When Sb substituting for S (site 3 of 4) in Cd4HgS4Te (Cm) (1 in 12) is calculated with DFT (LDA), the calculated gap between filled and empty levels is 0.000 eV.
We ran DFT-PBEsol on Ru replacing Bi (Ru_Bi) (6-fold site) in Bi1 O2 (P-1, triclinic) (on 1 of 12 sublattice sites) and found that its calculated gap between filled and empty levels is 0.130 eV.
When H substituting for O (site 1 of 4) in LaVO4 (P21/c) (1 in 16) is calculated with TASK, the calculated gap between filled and empty levels is 0.913 eV.
When In replacing Ge (In_Ge) in double perovskite MgLa2GeO6 (on 1 of 4 sublattice sites) is calculated with DD-RSH-CAM, the calculated gap between filled and empty levels is 0.000 eV, the net spin moment of the cell is 1 μB and the largest spin moment on one atom is 0.127 μB.
When Cl substituting for N in Ti3InN (Pm-3m) (25% Cl) is calculated with DFT (LDA), the calculated gap between filled and empty levels is 0.000 eV.
When As replacing S (As_S) in ordered W0.75Mo0.25S0.5Se1.5 (P-6m2, hexagonal) (on 1 of 6 sublattice sites) is calculated with r2SCAN+D3(BJ), the calculated gap between filled and empty levels is 0.000 eV and the calculated widest gap near the Fermi level is 0.282 eV.
When the neutral Si self-interstitial (Si_i) in C5 Ge1 Si4 Sn2 (P2, monoclinic) (24-atom supercell) is calculated with WC, the calculated gap between filled and empty levels is 0.071 eV.
When a neutral Sb vacancy defect (Vac_Sb) (site 1 of 6) in ordered In0.375Ga0.625Sb (Pmm2, orthorhombic) (32-atom supercell) is calculated with DFT-HSE06, the calculated gap between filled and empty levels is 0.000 eV.
When Mg replacing Li (Mg_Li) in As2 Ba1 Li2 (I4/mmm, tetragonal) (on 1 of 18 sublattice sites) is calculated with DFT-HSE06, the calculated gap between filled and empty levels is 0.000 eV and the largest spin moment on one atom is 0.027 μB.
When S replacing Te (S_Te) (next to 2 Pb and 4 Sn) in Pb1 Se1 Sn1 Te1 (P2/m, monoclinic) (doped with 12.5% sulfur) is calculated with DFT-HSE06, the calculated gap between filled and empty levels is 0.151 eV.
When Pd1 Pt1 Se2 Te2 (P21/c, monoclinic) is calculated with DFT-r2SCAN, the calculated gap between filled and empty levels is 0.000 eV.
When Si replacing S (Si_S) in 1T-HfS2 (on 1 of 18 sublattice sites) is calculated with r2SCAN+D3(BJ)+SOC (remark: doubtful: the moment doesn't fit the electron count, so bands are partly filled on this k-mesh), the calculated gap between filled and empty levels is 0.000 eV.
When P replacing Te (P_Te) in TlSe-type In0.5Ga0.5Te (I4/mcm, tetragonal) (on 1 of 16 sublattice sites) is calculated with r2SCAN+rVV10, the calculated gap between filled and empty levels is 0.000 eV.
We ran PBEsol+D3(BJ) on a neutral Cd-on-Hg antisite (site 2 of 5) in CdHg5Te6 (Pm) (24-atom cell) and found that its calculated gap between filled and empty levels is 0.000 eV.
We ran DFT-PBEsol on In replacing Ge (In_Ge) in a sheet of Ge1 S1 (on 1 of 16 sublattice sites) and found that its calculated gap between filled and empty levels is 0.643 eV.
When As3 Cu1 Ge2 (Cc, monoclinic) is calculated with DFT-HSE06, the calculated gap between filled and empty levels is 0.186 eV.